Calculations on Cs$_{2}$LiRhI$_{6}$ in Fm$\bar{3}$m, cubic with r2SCAN meta-GGA yield a mean atomic volume of 38 A^3/atom.